At the DFT-r2SCAN level, WGe₂ [I4/mmm] shows a density of states within about 0.4 eV of the Fermi level of 0.226 states/eV per atom.

At the OFR2 level, a neutral vacant Pd site in Sr₂PtPd₃ [R3̄m] (24-atom cell) shows a density of states within about 0.4 eV of the Fermi level of 0.440 states/eV per atom.

At the OFR2 level, neutral antisite Mn on the Pd sublattice (site 1 of 5) in MgMnPd₁₄ [P4/mmm] (32-atom cell) shows a density of states within about 0.4 eV of the Fermi level of 1.073 states/eV per atom, a spin polarisation near the Fermi level of -2.34 %, a net spin moment of the cell of 16.27 μB and a largest spin moment on one atom of 4.053 μB.

According to SCAN, MgCd₂Y₃Au₂Ag [Amm2] has a density of states within about 0.4 eV of the Fermi level of 0.643 states/eV per atom.

According to DFT-HSE06, MgPt₃ [Pm3̄m] has a density of states within about 0.4 eV of the Fermi level of 0.627 states/eV per atom.

At the BEEF-vdW level, a Sn-on-Rh substitution in CsCl-type RhIn (1 in 16) shows a density of states within about 0.4 eV of the Fermi level of 0.523 states/eV per atom.

At the GAM level, an Au-on-Fe substitution (12-fold site) in Fe₅Al₈ [I4̄3m] (1 in 10) shows a density of states within about 0.4 eV of the Fermi level of 0.511 states/eV per atom, a spin polarisation near the Fermi level of -39.36 %, a net spin moment of the cell of 15.81 μB and a largest spin moment on one atom of 2.354 μB.

According to DFT-r2SCAN, an O-on-N substitution (site 2 of 2) in In₄N₂PAs [R3m] (1 in 8) has a density of states within about 0.4 eV of the Fermi level of 0.108 states/eV per atom.

At the DFT-PBEsol level, Mo substituting for Ru in RuN2 [Pnnm] (1 in 8) shows a density of states within about 0.4 eV of the Fermi level of 0.386 states/eV per atom.

According to DFT-r2SCAN, a Mn-on-Si substitution in Mn5Si3-type Y₅Si₃ (1 in 12) has a density of states within about 0.4 eV of the Fermi level of 0.610 states/eV per atom, a spin polarisation near the Fermi level of -6.27 %, a net spin moment of the cell of 0.350 μB and a largest spin moment on one atom of 3.697 μB.

According to DFT-r2SCAN, a Sb-on-Bi substitution in Pt₅GaBi [P4/mmm] (1 in 4) has a density of states within about 0.4 eV of the Fermi level of 0.342 states/eV per atom.

At the DFT (LDA) level, FeBi₂O₆ [P4₂/mnm] shows a density of states within about 0.4 eV of the Fermi level of 0.406 states/eV per atom, a spin polarisation near the Fermi level of 3.83 % and a largest spin moment on one atom of 3.343 μB.